Simulation summary

crystal	symmetry	method	calculated energy gap [eV]	measured
alpha-quartz GeO2	#152	HSE06 hybrid DFT	5.46	band gap 6.6 eV (hexagonal, quartz type)
orthorhombic LuLaSe3	#63	an optimally tuned hybrid with spin-orbit coupling	1.39	-